interstitial O in amorphous In-Ga-Zn oxide (In:Ga:Zn = 3:2:1), at a site where it rests at charge 0 as a peroxide ion, with O bonded to Ga at 1.97 Å, Ga at 2.02 Å, Zn at 2.15 Å, and O bonded to In at 2.18 Å, Zn at 2.24 Å by HSE06 (remark: a learned potential made the glass; not checked against measurements, and a related check on crystals missed; a single hole may be bound too weakly; one site in one model) → (0/-1) level's depth below the conduction band minimum 0.15 eV, (-1/-2) level's depth below the conduction band minimum 1.21 eV, (0/-1) level relative to the valence band maximum 2.24 eV, (-1/-2) level relative to the valence band maximum 1.17 eV
PH₃* → PH₂* + H* on Mo(110) by harmonic transition-state theory on optB88-vdW//rev-vdW-DF2 (remark: the same calculation in rev-vdW-DF2 missed its lab check on barriers; no saddle, as the path falls straight to the products; a reactant or product has no intact minimum; further bonds break past the saddle) → common logarithm of the rate constant of the back reaction in s⁻¹ per site, at 300 °C and unit coverages 3.9
Sn adatom on a free-standing 1H-WS₂ monolayer with a V_S2 column vacancy (top and bottom S of the same column missing) by rev-vdW-DF2 on r²SCAN+rVV10 geometries (remark: not checked against measurements) → permeation barrier across the sheet, referenced to the landing site 4.60 eV
fluorinated hexagonal wurtzite (P6_3mc) ZnO(10-10) with 11.9 F/nm², reaction Zn* + 2 F* + 2 CH3SH(g) → Zn vacancy + Zn(SCH3)2(g) + 2 HF(g) at a top Zn atom (originally bonded to 4 F and 1 O), simulation cell with a 1.34 nm² cross-section parallel to the surface by rev-vdW-DF2//r²SCAN+rVV10 (remark: r2SCAN+rVV10 missed its lab check on which materials etch; the surface is metastable, as it has a lower form) → overall ΔE per removed atom 1.83 eV
(Ge, Ti) co-doped monoclinic Hf₀.₅Zr₀.₅O₂ (P21/c) with 6.25% Ge and 6.25% Ti on the cation sites, 0 GPa, Hf₁₄Zr₁₄Ge₂Ti₂O₆₄ quasirandom supercell, single configuration by r²SCAN+rVV10 (remark: not checked against measurements) → bulk modulus (Voigt–Reuss–Hill average) 181 GPa, modulus of rigidity (Hill average) 85 GPa
OH-terminated α-cristobalite SiO₂(101) with 4.9 single Si-OH groups per nm², band of the C-C stretch of CH3 bonded to C (mixed with the rock of CH3 bonded to C; bend of CH bonded to two C and Ru; one mode per cell) at the reacting site after the step O-H* + Ru(EtCp)(dmpd) → O-Ru(EtCp)* + Hdmpd (dmpd = 2,4-dimethylpentadienyl), cell covering 1.6 square nanometres by PBEsol (remark: not checked against measurements; the product may have lower forms; rough, from few k-points) → infrared intensity per cell, sum of the two in-plane polarizations 0.7 km/mol
the aqueous cleavage of the Si-H bond of SiH(SiH3)2-H (a cluster model of silicon) by F⁻ with NH4⁺, 3 further explicit waters, etchant at 1 mol/L, its parts already together, associative path by ωB97M-V/SMD//B3LYP-D4 (remark: this method missed its lab check; the change with temperature is unreliable) → Gibbs free energy of activation ΔG‡ at 80 °C for the greatest climb from the reactants or any previously reached minimum 109.1 kJ/mol, log₁₀(k_TST/s⁻¹) per bond (80 °C, [preassociated etchant] = 1 M) -3.3
gas-phase dissociative ionization e⁻ + SnCl4(py) → SnCl3(py)⁺ + Cl + 2 e⁻, py: pyridine by B2GP-PLYP-D3(BJ)//ωB97X-D3(BJ) (remark: not checked against measurements) → minimum energy thermochemically required for the reaction at 0 K 9.71 eV
amorphous InGaZnO4, In atom (with a share of the trapped electrons; neighbours O at 2.08, 2.19, 2.27 and 2.47 Å; nearest metal In at 2.82 Å; 1.87 Å from the defect) at an O vacancy (charge 0; the missing O was bonded to 3 In and 1 Ga; nearest metals In at 1.9 Å, In at 2.0 Å, In at 2.5 Å, Ga at 2.5 Å and Ga at 2.9 Å) by LAK on r²SCAN geometries (remark: such values missed their lab check, which had only other elements; a learned potential made the glass) → ¹¹⁵In NMR quadrupolar coupling parameter C_Q -330 MHz, electric field gradient asymmetry parameter 0.50
polar Pca2₁ orthorhombic HfO₂, (101) film, +1% biaxial strain, lowest-barrier unconstrained switching path found, 32 f.u. by r2SCAN (remark: not checked against measurements) → activation barrier for ferroelectric switching 69.9 meV per formula unit
aqueous deprotonation reaction [FeF(H₂O)₅]⁺ → [FeF(OH)(H₂O)₄] + H⁺ by r²SCAN-D4/SMD//B3LYP-D4 with no outer waters and a literature proton hydration energy (remark: the same calculation in ωB97M-V/SMD missed its lab check; the method's mean absolute error on like measurements is 4.0 log units) → pK_a at 25 °C 10.5
gaseous SiH(SiH3)2, name: hydridobis(silyl)silicon by ωB97X-D3(BJ) → centre-to-ligand Si–H distance 1.488 angstrom, Si-Si distance (center to ligand) 2.313 Å, H-Si-Si angle (at the central atom) 113 degrees, Si-Si-Si angle (at the central atom) 117 degrees
C16 Zr2Ni (I4/mcm), r2SCAN structure by PBEsol + Boltzmann transport with a constant mean free path (remark: the same calculation in r2SCAN missed its lab check; the mean Hall coefficient's sign depends on the scattering that is assumed) → ordinary Hall effect (OHE) coefficient in a weak a-axis magnetic field at 295 K (negative for electrons) -0.163 ×10⁻¹⁰ m³/C, initial slope dρ_H/dB of the ordinary Hall resistivity at 295 K for B ∥ c (negative if electron-like) -0.665 ×10⁻¹⁰ m³/C, directional mean of the ordinary Hall coefficient for ωcτ ≪ 1 at 295 K (RH < 0 for electrons) -0.330 ×10⁻¹⁰ m³/C
electron-impact ion-pair formation from gas-phase OCH₃ giving CH₃⁺ and O⁻, parent molecule: methoxy radical by B2GP-PLYP-D3(BJ)//ωB97X-D3(BJ) (remark: not checked against measurements) → minimum energy thermochemically required for the reaction at 0 K 12.14 eV
amorphous In-Ga-Zn oxide (In:Ga:Zn = 4:2:3), O atom (bonded to 2 In, 1 Ga and 1 Zn; 2.73 Å from the defect) at an O vacancy holding two H (charge +2; as one H on metal and a hydroxyl; the missing O was bonded to 3 In and 1 Zn; nearest metals In at 2.0 Å, Zn at 2.1 Å, In at 2.3 Å, In at 2.7 Å and Ga at 3.1 Å) by HSE06 on r²SCAN geometries (remark: such values missed their lab check; a learned potential made the glass; the sign means little, as η is near 1) → nuclear quadrupole coupling constant C_Q of ¹⁷O -2.04 MHz
the reaction CH3O* → CH3* + O* on Co/Si-terminated CoSi(100) by rev-vdW-DF2 (remark: this method missed its lab check) → transition-state energy relative to the adsorbed reactant 1.47 eV